First-principles data

Q: What does r²SCAN+rVV10 on rescaled r²SCAN geometries give for a neutral B vacancy in HfB2 (space group P6/mmm) (removed B referred to the pure element) (remark: not checked against measurements)?
A: The E_f is 2.96 eV.

Q: What does RPBE on rescaled r²SCAN geometries give for a neutral Ti vacancy (V(Ti)) in titanium carbosilicide (Ti3SiC2) (space group P63/mmc, No. 194) (the lowest of the inequivalent Ti sites, reconstructed, with one Si atom moved from its own site to a site of Ti, removed Ti referred to the pure element) (remark: not checked against measurements)?
A: The E_f is 4.64 eV.

Q: What does RPBE on rescaled r²SCAN geometries give for a neutral single vacancy (V(Ta)) in elemental tantalum (Ta) (space group P42/mnm, No. 136) (energetically preferred site on the Ta sublattice) (remark: not checked against measurements)?
A: The E_f is 2.98 eV.
In the lab, Ta (bcc, Im-3m) shows a vacancy formation energy of 3.1 eV (quenched resistivity).